DFT results

| Crystal | Case | Method | Remark | Result |
|---|---|---|---|---|
| N migration (inward) at Al3Ti(110) (Al termination) | 5.7 N/nm² adlayer (4/cell), weakest-bound atom, subsurface ≤ 2.15 Å deep → 2.15–5 Å deep, most stable site of each range, rest on the surface | r2SCAN+rVV10 + harmonic transition-state theory on rescaled rev-vdW-DF2 geometries and vibrations | not checked against measurements; a lower route may have been missed | log₁₀ k (T = 200 °C, k in s⁻¹) -0.3; log₁₀ k (T = 300 °C, k in s⁻¹) 2.0; log₁₀ k (T = 400 °C, k in s⁻¹) 3.7 |
| V_Ga near the Al2SiO5/GaN(0001) interface | 4.1 Å into GaN from interface 2, N-face GaN (000-1) / Al2SiO5, 4-fold N coordination | r2SCAN meta-GGA | one site in one model; one charge is only metastable; the defect moves or rebonds away from this site; includes a wider rearrangement of the stack; not converged with the cell's size; an unsure charge correction; the same calculation in HSE06 missed its lab check | +4/+3 trap level above the GaN valence band edge -0.05 eV |